Within ωB97X-D3(BJ), gaseous AlH2F⁺ (doublet, cation of: fluorodihydridoaluminium) is found to have a max. Hirshfeld spin on any one H atom of 0.70 and a Hirshfeld spin population on the F atom of 0.03. Within ωB97X-D3(BJ), gaseous RuH2(CO)⁻ (doublet, anion of: carbonyldihydridoruthenium) is found to have a max. Hirshfeld spin on any one H atom of 0.00 and a spin population (Hirshfeld) of coordinated CO of -0.02. gaseous GeH3Br⁻ (doublet, anion of: bromogermane) was studied in ωB97X-D3(BJ), where its max. Hirshfeld spin on any one H atom equals 0.11 and its Hirshfeld spin population on the Br atom equals 0.24.